SnSi3 (tin silicide) in P3m1, biaxial ε∥ = +1.5%, (0001) plane | PET-OMAD-S (machine-learned potential) | elastic strain energy 4.759 meV atom⁻¹ | average in-plane stress (tensile positive) 2.155 GPa
chalcopyrite CuBSe2, ε_biax = -4.5% in the (100) plane, all other strains zero | r2SCAN | elastic strain energy 52.33 meV atom⁻¹ | average in-plane stress (tensile positive) -12.18 GPa
KAuO2 (potassium gold oxide) in Cmcm, biaxial ε∥ = +1.5%, (001) plane | PET-OMAD-S (machine-learned potential) | elastic strain energy 1.693 meV atom⁻¹ | average in-plane stress (tensile positive) 0.903 GPa
BaSbO3 in R-3, ε_biax = -2.25% in the (11-20) plane, all other strains zero | r2SCAN | elastic strain energy 15.32 meV atom⁻¹ | average in-plane stress (tensile positive) -7.603 GPa
Mg2ZnAs2 (magnesium zinc arsenide) in P3m1, ε_biax = -2.25% in the (0001) plane, all other strains zero | PET-MAD-S 1.6 (machine-learned potential) | elastic strain energy 11.36 meV atom⁻¹ | average in-plane stress (tensile positive) -4.228 GPa
NbAs (niobium arsenide) in I41md, +3.6% [100]/[001] shear strain | N12 | elastic strain energy 6.171 meV atom⁻¹ | shear stress σs 3.507 GPa
ilmenite-type MgGeO3 in R-3, biaxial ε∥ = +3%, (10-10) plane | rigid-ion Morse (force field) | elastic strain energy 17.99 meV atom⁻¹ | average in-plane stress (tensile positive) 9.029 GPa
AlBAs2 in R3m, -1% strain applied along the [1-100] axis | PBEsol | elastic strain energy 0.866 meV atom⁻¹ | stress along the uniaxial loading direction (positive for tension) -1.512 GPa
In5As2Sb3 in R3m, biaxial ε∥ = +1.5%, (11-20) plane | PET-OMAD-S (machine-learned potential) | elastic strain energy 3.801 meV atom⁻¹ | average in-plane stress (tensile positive) 1.242 GPa
beta-Si3N4 in P63/m, -2% strain applied along the [0001] axis | r2SCAN | elastic strain energy 7.164 meV atom⁻¹ | stress along the uniaxial loading direction (positive for tension) -11.17 GPa
Ta3NbCo4Ge4 (tantalum niobium cobalt germanide) in P-43m, +0.5% strain applied along the [110] axis | r²SCAN+rVV10 | elastic strain energy 0.344 meV atom⁻¹ | stress along the uniaxial loading direction (positive for tension) 1.463 GPa
Cu2SiO4 in I-42d, biaxial ε∥ = +1.6%, (001) plane | PET-OMat-S (machine-learned potential) | elastic strain energy 2.850 meV atom⁻¹ | average in-plane stress (tensile positive) 2.595 GPa
Hg3ZnSe4 (mercury zinc selenide) in R3m, biaxial ε∥ = +1%, (11-20) plane | PBEsol | elastic strain energy 1.347 meV atom⁻¹ | average in-plane stress (tensile positive) 0.807 GPa
Au3Cu in Pm-3m, +1% biaxial strain in the (110) plane | r2SCAN | elastic strain energy 1.161 meV atom⁻¹ | average in-plane stress (tensile positive) 1.441 GPa
Pb4Cd2Se5Te in P-3m1, +1.5% biaxial strain in the (0001) plane | WC | elastic strain energy 2.940 meV atom⁻¹ | average in-plane stress (tensile positive) 1.156 GPa
Mg2Pd3Sb (magnesium palladium antimonide) in P-3m1, biaxial ε∥ = +2.4%, (0001) plane | PET-MAD-S 1.6 (machine-learned potential) | elastic strain energy 10.56 meV atom⁻¹ | average in-plane stress (tensile positive) 4.095 GPa
In2Ga2S3Se in R3m, biaxial ε∥ = +2%, (0001) plane | optB88-vdW | elastic strain energy 5.741 meV atom⁻¹ | average in-plane stress (tensile positive) 1.696 GPa
Ga2AlPAs2 in P3m1, -0.75% biaxial strain in the (0001) plane | OFR2 | elastic strain energy 1.943 meV atom⁻¹ | average in-plane stress (tensile positive) -1.502 GPa
ThNBr in P4/nmm, ε_biax = -1.5% in the (001) plane, all other strains zero | r2SCAN | elastic strain energy 6.961 meV atom⁻¹ | average in-plane stress (tensile positive) -3.416 GPa
moissanite-6H (SiC), biaxial ε∥ = +0.5%, (10-10) plane | r2SCAN | elastic strain energy 0.919 meV atom⁻¹ | average in-plane stress (tensile positive) 2.830 GPa
Ta2Nb2CN in P3m1, ε_biax = +2% in the (11-20) plane, all other strains zero | PET-OMat-S (machine-learned potential) | elastic strain energy 18.01 meV atom⁻¹ | average in-plane stress (tensile positive) 9.870 GPa
4H-ZnS, -2.4% strain applied along the [11-20] axis | PBEsol | elastic strain energy 3.381 meV atom⁻¹ | stress along the uniaxial loading direction (positive for tension) -2.358 GPa
L10 NiFe in P4/mmm, +2.4% [001]/[100] shear strain | MACE-MPA-0 (machine-learned potential) | elastic strain energy 2.354 meV atom⁻¹ | shear stress σs 2.760 GPa
palmierite-type Sr3V2O8, biaxial ε∥ = +3%, (10-10) plane | PET-MAD-S 1.6 (machine-learned potential) | elastic strain energy 12.09 meV atom⁻¹ | average in-plane stress (tensile positive) 4.312 GPa